{"compound": "VSe2", "space_group": "P-3m1", "system": "(0001) surface plane", "method": "LDA", "surface energy [J/m²]": 0.13}
{"compound": "Co6AlGe", "space_group": "P4/mmm", "system": "(001) surface plane", "method": "r2SCAN", "surface energy [J/m²]": 2.26}
{"compound": "C5H5N3S3", "space_group": "C2/c", "system": "(40-3) surface", "method": "r2SCAN+rVV10", "surface energy [J/m²]": 0.14}
{"compound": "Na4Ni5O10", "space_group": "P-1", "system": "(120) surface plane", "method": "r2SCAN", "surface energy [J/m²]": 0.67}
{"compound": "Sr2ReO4", "space_group": "P4/n", "system": "(101) surface", "method": "r2SCAN", "surface energy [J/m²]": 0.78}
{"compound": "Na4MgWO6", "space_group": "C2/c", "system": "(110) surface plane", "method": "r2SCAN+rVV10", "surface energy [J/m²]": 1.09}
{"compound": "InGe2Sb", "space_group": "I-42d", "system": "(112) surface plane", "method": "r2SCAN+rVV10", "surface energy [J/m²]": 0.68}
{"compound": "Mn2Fe3", "space_group": "Cmme", "system": "(001) surface plane", "method": "r2SCAN", "surface energy [J/m²]": 1.92}
{"compound": "Sr3LaMo3O12", "space_group": "P-1", "system": "(001) surface", "method": "r2SCAN", "surface energy [J/m²]": 0.63}
{"compound": "WNi4", "space_group": "I4/m", "system": "(231) surface, no spin", "method": "r2SCAN", "surface energy [J/m²]": 2.86}
{"compound": "Cu3Pt2AlIr6S16", "space_group": "I-42m", "system": "(101) surface plane", "method": "r2SCAN", "remark": "may be polar", "surface energy [J/m²]": 1.07}
{"compound": "NiPd2Ag", "space_group": "P4/mmm", "system": "(102) surface plane", "method": "r2SCAN", "surface energy [J/m²]": 1.34}
{"compound": "AgMn2GaTe4", "space_group": "C2", "system": "(110) surface plane", "method": "r2SCAN+rVV10", "remark": "may be polar", "surface energy [J/m²]": 0.57}
{"compound": "KBaAuTe", "space_group": "P4/nmm", "system": "(100) surface plane", "method": "r2SCAN", "surface energy [J/m²]": 0.35}
{"compound": "Cu3O4", "space_group": "Fm-3m", "system": "(111) surface plane", "method": "r2SCAN", "surface energy [J/m²]": 0.72}
{"compound": "TiO2", "space_group": "I-42d", "system": "(001) surface plane", "experiment": "TiO2 (rutile, P42/mnm): mean surface energy = 2.2 J/m² (surface enthalpy)", "method": "r2SCAN", "remark": "perhaps lowered by a distortion", "surface energy [J/m²]": 1.08}